Calculated properties

According to DFT (r2SCAN), SiGe(110) with a ZrNi$_2$Ga overlayer has an interface energy of 0.36 J/m².

At the DFT (r2SCAN) level, CdS(000$\bar{1}$) with a Pt$_2$Ga$_3$ overlayer shows an interface energy of 0.59 J/m².

According to DFT (r2SCAN), V on F-terminated diamond(110) has an interface energy of -2.04 J/m².

According to DFT (r2SCAN), Ti5Si3 on Si(001), with segregated Sr has an interface energy of 0.83 J/m².

At the DFT (r2SCAN) level, RuGa on β-Ga2O3(100) shows an interface energy of 0.87 J/m².

According to DFT (r2SCAN), Si(001) with a Zr$_2$Si overlayer, with interfacial Sn has an interface energy of 0.67 J/m².

According to DFT (r2SCAN), CdTe(001) with a CaSi$_2$ overlayer has an interface energy of -0.89 J/m².

At the DFT (r2SCAN) level, BeTe(001) with a Nb overlayer shows an interface energy of 0.76 J/m².

According to DFT (r2SCAN), C49-TiSi2 on AlGaSb2(001) has an interface energy of 1.09 J/m².

According to DFT (r2SCAN), ZnO(0001) with a Sc$_2$Sb overlayer has an interface energy of -5.26 J/m².

According to DFT (r2SCAN), WN on In2AsP(001) has an interface energy of -1.20 J/m².

At the DFT (r2SCAN) level, ScRu on GaAs(001) shows an interface energy of -0.32 J/m².